* In-Ga-Zn oxide (amorphous, 5:1:6 metal atomic ratio), Zn atom (bonded to 3 O at 1.89 to 1.92 Å), defect-free, quenched sample 1: HSE06 on r2SCAN geometries (remark: such values missed their lab check; a learned potential made the glass) quadrupole coupling C_Q of ⁶⁷Zn 50.9 MHz
* (110) face of bare tungsten, ordered monolayer of the phosphonic acid C6H7O3P (R-PO(OH)2 → RPO3* + H2, R = phenyl), 4.72 molecules per nm², 2 per cell: r2SCAN+rVV10 on rev-vdW-DF2 geometries (remark: this kind of calculation missed its lab check; such changes were mostly too negative) change in work function on coating -1.85 eV
* H₂O on Mo(111): optB88-vdW//rev-vdW-DF2 (remark: the same calculation in rev-vdW-DF2 missed its lab check on binding energies) harmonic free energy of adsorption at 10 Pa (200 °C) 0.29 eV, harmonic free energy of adsorption at 10 Pa (300 °C) 0.50 eV, harmonic free energy of adsorption at 10 Pa (400 °C) 0.71 eV
* gas-phase reaction AlCl2(NHiPr) → AlCl2 + NHiPr: a collision-limit estimate on PBE0-D3(BJ) (remark: not checked against measurements) log10 of an upper bound on the high-pressure rate constant in s⁻¹ (200 °C) -24.2, log10 of an upper bound on the high-pressure rate constant in s⁻¹ (300 °C) -16.4, log10 of an upper bound on the high-pressure rate constant in s⁻¹ (400 °C) -11.0
* amorphous SiO₂ film with TaN(001) top and bottom electrodes and 4.0 × 10¹⁴ cm⁻² of extra oxygen, Ta atom (bonded to 1 O at 1.97 Å and 5 N at 2.13 to 2.40 Å; in the electrode's outer plane) in a stack: r2SCAN ΔSCF (remark: atoms' shifts narrowly missed their lab check; one small model of the interface) difference of the Ta 4f binding energy from that of gaseous TaF5 (the solid's counted from the Fermi level, and the gas's from the vacuum level) -11.11 eV, core-level Ta 4f binding-energy shift (relative to the mean line inside the electrode) 0.71 eV
* amorphous In-Ga oxide (In:Ga = 1:5), O atom (neighbours Ga at 1.82 Å (which has 4 O), Ga at 1.87 Å (3 O), Ga at 2.03 Å (5 O); 3.07 Å from the defect) at an O vacancy (charge +1; the missing O was bonded to 3 Ga; nearest metals Ga at 1.7 Å, Ga at 1.9 Å, Ga at 2.3 Å, In at 3.5 Å and Ga at 3.7 Å): HSE06 on r2SCAN geometries (remark: not checked against measurements; a learned potential made the glass; this form is never the stable one in HSE06) isotropic ¹⁷O hyperfine coupling -25.9 MHz, principal ¹⁷O hyperfine value (smallest in size) -12.5 MHz, principal ¹⁷O hyperfine value (middle in size) -12.9 MHz, principal ¹⁷O hyperfine value (largest in size) -52.3 MHz
* indium phosphide (F4̄3m), antiphase domain boundary on (112), after sliding sideways from the ideal structure, mean of two inequivalent boundaries: HSE06 on r2SCAN geometries (remark: not checked against measurements; the two boundaries charge each other, so it depends on their spacing) fault energy 770 mJ/m²
* polar orthorhombic (Pca21) ZrO2 with Ce on 6.25% of the cation sites, clamped to the polar phase's (111) plane at 0% biaxial strain, in its own lowest orientation, one quasi-random Zr30Ce2O64 cell: r²SCAN (remark: not checked against measurements) shortest edge of the pseudocubic cell 5.102 Å, middle edge of the pseudocubic cell 5.128 Å, longest edge of the pseudocubic cell 5.302 Å
* β-Si3N4 (P63/m), P on N's site, on the N site with 3 Si neighbours at a mean 1.73 Å, net spin 1 μB at charge +1 and 0 μB at charge 0, in a metastable form at charge 0: HSE (remark: one charge is never the lowest (negative U)) mass-weighted displacement ΔQ between the charge states (+1/0) 1.07 amu^½ Å, largest displacement of an atom between the charge states (+1/0) 0.15 Å
* TiN (Fm-3m), kink in the step along [010] on the (100) surface, unreconstructed, from the vicinal (21 -1 5) surface with kinks 10.5 Å apart and terraces 8.8 Å wide, the sort of kink that has 0.5 fewer N atoms than the crystal and its terraces would have: GGA-PBEsol lowering of the kink energy by relaxation 120 meV, number of missing neighbours per kink (within 2.53 Å, beyond the straight step's) 1
* aqueous-phase reaction [Ni(C₂H₈N₂)(H₂O)₄]²⁺ + C₂H₈N₂ → [Ni(C₂H₈N₂)₂(H₂O)₂]²⁺ + 2 H₂O, ligand, in any protonation state: ethylenediamine: r2SCAN-D4/SMD//B3LYP-D4 with 12 explicit outer waters (remark: the same calculation in ωB97M-V/SMD missed its lab check; the method's mean absolute error on like measurements is 1.9 log units; a structure keeps a stray imaginary mode) log10 of the binding constant at 25 °C 9.6
* amorphous Ta2O5 with 4.7 OH per nm², reaction O-H* + MoCl5 → O-MoCl4* + HCl, 1.27 nm² cell, gas at 10 Pa: transition-state theory on r2SCAN+rVV10 (remark: this method missed its lab check on sticking probabilities; a higher saddle may lie on the way; includes a surface proton's move; one patch of a glass that a learned potential made; other bonds change too; the slab has a lower form; with estimated vibrations) log10 of the net rate per site in s⁻¹, ignoring competing reactions (150 °C) 4.2, log10 of the net rate per site in s⁻¹, ignoring competing reactions (250 °C) 4.1, log10 of the net rate per site in s⁻¹, ignoring competing reactions (350 °C) 4.1, log10 of the net rate per site in s⁻¹, ignoring competing reactions (450 °C) 4.1